r²SCAN gives TaMo8 (space group I4/mmm) a magnetic moment of 0.00 μ_B/atom.

r²SCAN predicts that a (1 1 -1) slab of ZrVO4 (space group P2/c) has a specific surface energy of 0.99 J/m2.

r²SCAN predicts that a (1 7 0) slab of Mo2B3 (space group Cmcm) has a workfunction of 4.85 eV.

HSE06 gives Hf(SeO4)2 (space group Pnma) a calculated minimum direct band gap of 5.22 eV.

HSE06 predicts that CdAlBiTe (space group R3m) has a calculated minimum direct band gap of 0.65 eV and a calculated band gap including spin-orbit coupling of 0.09 eV.

r²SCAN predicts that Ge5Se6 (space group C2/m) has a volumetric mass density of 5.54 g/cc, an energy above the convex hull of competing phases of 113 meV/atom, an E_coh of 3.29 eV per atom and a density of states at the Fermi energy of 0.38 per eV per atom.

HSE06 predicts that stannite CuZn2GaSe4 (temperature: 300, grain: 1) has a κ_L along the highest-κ_L direction (BTE, HSE06, 300 K) of 9.26 W/(m K), an average isotopically pure lattice thermal conductivity at 300 K (BTE, HSE06) of 8.65 W/(m K), a four-phonon scattering rate normalized to the total rate for heat-carrying phonons at 300 K (BTE at the HSE06 level) of 13.0 %, a κ-weighted median phonon MFP (HSE06, BTE, 300 K) of 133.7 nm, a phonon thermal conductivity along a at 300 K from the BTE with HSE06 force constants of 8.15 W/(m K) and a κ_lat along the b axis at 300 K from the phonon Boltzmann equation in HSE06 of 8.15 W/(m K).

strained cells' stresses (r2SCAN+rVV10) gives Cu2MgGeTe4 (space group I-42m) (temperature: 900, bands: hse06, carriers: holes, doping: 19) a longitudinal modulus used as AMSET input of 81 GPa.

Boltzmann equation in r2SCAN, with Si's mass set to 65.4 predicts that chalcopyrite zinc silicon phosphide (temperature: 300, mass of: Si, mass: 65.4) has a r2SCAN Boltzmann-transport lattice thermal conductivity κ_lat at 300 K, averaged over x, y and z, with the mass of one element artificially changed of 39.03 W/(m K), a lattice thermal conductivity along the most conductive direction at 300 K (BTE, r2SCAN, atomic mass of one element changed) of 39.43 W/(m K), a r2SCAN BTE phonon thermal conductivity κ_ph in the direction of poorest heat conduction at 300 K, with one element assigned a different mass of 38.82 W/(m K), a r2SCAN-BTE phonon thermal conductivity anisotropy factor (highest/lowest direction) at 300 K after changing the atomic mass of one element of 1.02, a r2SCAN BTE isotope-pure κ_ph at T = 300 K, averaged over directions, with one element assigned a different mass of 40.63 W/(m K) and a mean fractional linewidth ⟨Γ/ω⟩ at T = 300 K from the phonon BTE (r2SCAN, one element assigned a different mass) of 0.81 %.

HSEsol predicts that digallium pentatelluride (space group I4/m) (remark: without LO-TO splitting) has a highest-frequency Γ mode without LO–TO splitting of 241 cm^-1.

Boltzmann equation in r2SCAN, with S's mass set to 71 predicts that rock salt magnesium sulfide (temperature: 300, mass of: S, mass: 71.0) has a r2SCAN Boltzmann-transport lattice thermal conductivity κ_lat at 300 K, averaged over x, y and z, with the mass of one element artificially changed of 16.48 W/(m K), a lattice thermal conductivity along the most conductive direction at 300 K (BTE, r2SCAN, atomic mass of one element changed) of 16.48 W/(m K), a r2SCAN BTE phonon thermal conductivity κ_ph in the direction of poorest heat conduction at 300 K, with one element assigned a different mass of 16.48 W/(m K), a r2SCAN-BTE phonon thermal conductivity anisotropy factor (highest/lowest direction) at 300 K after changing the atomic mass of one element of 1.00, a r2SCAN BTE isotope-pure κ_ph at T = 300 K, averaged over directions, with one element assigned a different mass of 16.93 W/(m K) and a mean fractional linewidth ⟨Γ/ω⟩ at T = 300 K from the phonon BTE (r2SCAN, one element assigned a different mass) of 2.22 %.

r²SCAN gives a (0 0 1) slab of BaAgO2 (space group P4/mmm) a specific surface energy of 0.85 J/m2.

Eliashberg theory (on r2SCAN's linear response, with PBEsol's spin-orbit correction) gives HfZr3N4 (space group P-3m1) (spin-orbit: if heavy) a T_c (isotropic Migdal–Eliashberg) of 0.0 K, an anisotropic Eliashberg T_c (r2SCAN, with any spin-orbit correction) of 0.0 K, an electron-phonon coupling strength of 0.13, a logarithmic average phonon frequency ω_log in r2SCAN, including any spin-orbit correction of 34.1 meV, a Sommerfeld constant from r2SCAN with any spin-orbit coupling correction included of 1.58 mJ/(mol K²) and a r2SCAN λ⟨ω²⟩ with spin-orbit correction where applied of 249 meV².

r²SCAN gives the (121) surface of Pu2AlSi2 (space group Immm) a specific surface energy of 1.15 J/m2.

r²SCAN gives the (100) surface of L10 NiPt (space group P4/mmm) a specific surface energy of 2.22 J/m2.

r²SCAN gives a (1 0 1) slab of Sc3Se2S2 (space group C2/m) a specific surface energy of 0.58 J/m2.